Compound & Symmetry & System & Method & Remark & Result \\
\hline
BiLaS3 & No. 11 & electrons & HSE06+SOC & - & Seebeck coefficient (1e+18 cm⁻³ doping, 600 K) -526 uV/K; Seebeck coefficient (1e+19 cm⁻³ doping, 600 K) -331 uV/K; Seebeck coefficient (1e+20 cm⁻³ doping, 600 K) -158 uV/K; Seebeck coefficient (1e+21 cm⁻³ doping, 600 K) -38 uV/K \\
ZnAg2SiTe4 & No. 121 & holes & HSE06+SOC & - & Seebeck coefficient (1e+18 cm⁻³ doping, 600 K) 502 uV/K; Seebeck coefficient (1e+19 cm⁻³ doping, 600 K) 316 uV/K; Seebeck coefficient (1e+20 cm⁻³ doping, 600 K) 177 uV/K; Seebeck coefficient (1e+21 cm⁻³ doping, 600 K) 85 uV/K \\
BiSnSr2P & No. 11 & electrons & HSE06+SOC & - & Seebeck coefficient (1e+18 cm⁻³ doping, 600 K) -353 uV/K; Seebeck coefficient (1e+19 cm⁻³ doping, 600 K) -205 uV/K; Seebeck coefficient (1e+20 cm⁻³ doping, 600 K) -77 uV/K \\
MgAg2SrF6 & No. 14 & holes & HSE06+SOC & The holes are so heavy that they may hop rather than move in bands, which the calculation assumes & Seebeck coefficient (1e+18 cm⁻³ doping, 600 K) 829 uV/K; Seebeck coefficient (1e+19 cm⁻³ doping, 600 K) 631 uV/K; Seebeck coefficient (1e+20 cm⁻³ doping, 600 K) 432 uV/K; Seebeck coefficient (1e+21 cm⁻³ doping, 600 K) 232 uV/K \\
NaCl-type barium sulphide & - & electrons & HSE06+SOC & - & Seebeck coefficient (1e+18 cm⁻³ doping, 600 K) -590 uV/K; Seebeck coefficient (1e+19 cm⁻³ doping, 600 K) -393 uV/K; Seebeck coefficient (1e+20 cm⁻³ doping, 600 K) -203 uV/K; Seebeck coefficient (1e+21 cm⁻³ doping, 600 K) -63 uV/K \\
Bi2TmO4I & No. 123 & electrons & HSE06 & - & Seebeck coefficient (1e+18 cm⁻³ doping, 600 K) -404 uV/K; Seebeck coefficient (1e+19 cm⁻³ doping, 600 K) -213 uV/K; Seebeck coefficient (1e+20 cm⁻³ doping, 600 K) -71 uV/K \\
La2GeI2 & No. 164 & electrons & r2SCAN+SOC & The undoped crystal's own electrons and holes change the coefficient by 10 μV/K or more up to 10¹⁹ per cm³ at 600 K and up to 10²⁰ at 900 K, and the second set's often at heavier doping and lower temperature too. Those values hang on the gap, and on giving electrons and holes the same relaxation time. r2SCAN usually makes a gap too narrow. HSE06 gives these bands a gap of 0.55 eV & Seebeck coefficient (1e+18 cm⁻³ doping, 600 K) -352 uV/K; Seebeck coefficient (1e+19 cm⁻³ doping, 600 K) -404 uV/K; Seebeck coefficient (1e+20 cm⁻³ doping, 600 K) -228 uV/K; Seebeck coefficient (1e+21 cm⁻³ doping, 600 K) -70 uV/K \\
tetragonal perovskite strontium tin oxide & - & electrons & HSE06+SOC & - & Seebeck coefficient (1e+18 cm⁻³ doping, 600 K) -426 uV/K; Seebeck coefficient (1e+19 cm⁻³ doping, 600 K) -234 uV/K; Seebeck coefficient (1e+20 cm⁻³ doping, 600 K) -81 uV/K \\
CuAg2PO4 & No. 1 & holes & HSE06+SOC & - & Seebeck coefficient (1e+18 cm⁻³ doping, 600 K) 751 uV/K; Seebeck coefficient (1e+19 cm⁻³ doping, 600 K) 553 uV/K; Seebeck coefficient (1e+20 cm⁻³ doping, 600 K) 356 uV/K; Seebeck coefficient (1e+21 cm⁻³ doping, 600 K) 167 uV/K \\
Au2BaSiSe3S & No. 1 & holes & HSE06+SOC & - & Seebeck coefficient (1e+18 cm⁻³ doping, 600 K) 490 uV/K; Seebeck coefficient (1e+19 cm⁻³ doping, 600 K) 294 uV/K; Seebeck coefficient (1e+20 cm⁻³ doping, 600 K) 119 uV/K \\
Ag2GeSiTe4 & No. 42 & electrons & r2SCAN+SOC & The undoped crystal's own electrons and holes change the coefficient by 10 μV/K or more up to 10¹⁸ per cm³ at 300 K, up to 10¹⁹ at 600 K and up to 10¹⁹ at 900 K, and the second set's often at heavier doping and lower temperature too. Those values hang on the gap, and on giving electrons and holes the same relaxation time. r2SCAN usually makes a gap too narrow. HSE06 gives these bands a gap of 0.41 eV & Seebeck coefficient (1e+18 cm⁻³ doping, 600 K) -40 uV/K; Seebeck coefficient (1e+19 cm⁻³ doping, 600 K) -138 uV/K; Seebeck coefficient (1e+20 cm⁻³ doping, 600 K) -108 uV/K \\
orthorhombic cesium lead tribromide & - & electrons & r2SCAN+SOC & - & Seebeck coefficient (1e+18 cm⁻³ doping, 600 K) -628 uV/K; Seebeck coefficient (1e+19 cm⁻³ doping, 600 K) -430 uV/K; Seebeck coefficient (1e+20 cm⁻³ doping, 600 K) -234 uV/K; Seebeck coefficient (1e+21 cm⁻³ doping, 600 K) -67 uV/K \\
guanidinium tribromocadmate (CdCN3H6Br3) & No. 15 & holes & HSE06+SOC & - & Seebeck coefficient (1e+18 cm⁻³ doping, 600 K) 748 uV/K; Seebeck coefficient (1e+19 cm⁻³ doping, 600 K) 550 uV/K; Seebeck coefficient (1e+20 cm⁻³ doping, 600 K) 351 uV/K; Seebeck coefficient (1e+21 cm⁻³ doping, 600 K) 146 uV/K \\
CsLiN2H4 & No. 180 & holes & HSE06+SOC & The holes are so heavy that they may hop rather than move in bands, which the calculation assumes & Seebeck coefficient (1e+18 cm⁻³ doping, 600 K) 790 uV/K; Seebeck coefficient (1e+19 cm⁻³ doping, 600 K) 591 uV/K; Seebeck coefficient (1e+20 cm⁻³ doping, 600 K) 392 uV/K; Seebeck coefficient (1e+21 cm⁻³ doping, 600 K) 187 uV/K \\
lithium yttrium double molybdate (LiYMo2O8) & No. 2 & electrons & HSE06+SOC & The electrons are so heavy that they may hop rather than move in bands, which the calculation assumes & Seebeck coefficient (1e+18 cm⁻³ doping, 600 K) -820 uV/K; Seebeck coefficient (1e+19 cm⁻³ doping, 600 K) -622 uV/K; Seebeck coefficient (1e+20 cm⁻³ doping, 600 K) -424 uV/K; Seebeck coefficient (1e+21 cm⁻³ doping, 600 K) -225 uV/K \\
AgInO5Se & No. 15 & electrons & HSE06+SOC & - & Seebeck coefficient (1e+18 cm⁻³ doping, 600 K) -448 uV/K; Seebeck coefficient (1e+19 cm⁻³ doping, 600 K) -254 uV/K; Seebeck coefficient (1e+20 cm⁻³ doping, 600 K) -94 uV/K \\
AlCdCuS3 & No. 8 & electrons & r2SCAN+SOC & - & Seebeck coefficient (1e+18 cm⁻³ doping, 600 K) -388 uV/K; Seebeck coefficient (1e+19 cm⁻³ doping, 600 K) -200 uV/K; Seebeck coefficient (1e+20 cm⁻³ doping, 600 K) -67 uV/K \\
Zn6Ba3Si4TeO20 & No. 12 & electrons & HSE06+SOC & - & Seebeck coefficient (1e+18 cm⁻³ doping, 600 K) -477 uV/K; Seebeck coefficient (1e+19 cm⁻³ doping, 600 K) -282 uV/K; Seebeck coefficient (1e+20 cm⁻³ doping, 600 K) -112 uV/K \\
okayamalite (Ca2SiB2O7) & - & holes & HSE06+SOC & The holes are so heavy that they may hop rather than move in bands, which the calculation assumes & Seebeck coefficient (1e+18 cm⁻³ doping, 600 K) 859 uV/K; Seebeck coefficient (1e+19 cm⁻³ doping, 600 K) 661 uV/K; Seebeck coefficient (1e+20 cm⁻³ doping, 600 K) 462 uV/K; Seebeck coefficient (1e+21 cm⁻³ doping, 600 K) 264 uV/K \\
AgGeNbO5 & No. 15 & holes & HSE06+SOC & The holes are so heavy that they may hop rather than move in bands, which the calculation assumes & Seebeck coefficient (1e+18 cm⁻³ doping, 600 K) 801 uV/K; Seebeck coefficient (1e+19 cm⁻³ doping, 600 K) 602 uV/K; Seebeck coefficient (1e+20 cm⁻³ doping, 600 K) 404 uV/K; Seebeck coefficient (1e+21 cm⁻³ doping, 600 K) 203 uV/K \\
Cd4MgSe5 & No. 82 & electrons & HSE06+SOC & - & Seebeck coefficient (1e+18 cm⁻³ doping, 600 K) -334 uV/K; Seebeck coefficient (1e+19 cm⁻³ doping, 600 K) -154 uV/K; Seebeck coefficient (1e+20 cm⁻³ doping, 600 K) -47 uV/K \\
LuSF & No. 166 & holes & r2SCAN+SOC & - & Seebeck coefficient (1e+18 cm⁻³ doping, 600 K) 607 uV/K; Seebeck coefficient (1e+19 cm⁻³ doping, 600 K) 411 uV/K; Seebeck coefficient (1e+20 cm⁻³ doping, 600 K) 230 uV/K; Seebeck coefficient (1e+21 cm⁻³ doping, 600 K) 84 uV/K \\
alpha-strontium metasilicate & No. 15 & electrons & r2SCAN+SOC & - & Seebeck coefficient (1e+18 cm⁻³ doping, 600 K) -487 uV/K; Seebeck coefficient (1e+19 cm⁻³ doping, 600 K) -292 uV/K; Seebeck coefficient (1e+20 cm⁻³ doping, 600 K) -120 uV/K \\
Sr2GeSe2S2 & No. 40 & holes & r2SCAN+SOC & - & Seebeck coefficient (1e+18 cm⁻³ doping, 600 K) 711 uV/K; Seebeck coefficient (1e+19 cm⁻³ doping, 600 K) 512 uV/K; Seebeck coefficient (1e+20 cm⁻³ doping, 600 K) 316 uV/K; Seebeck coefficient (1e+21 cm⁻³ doping, 600 K) 132 uV/K \\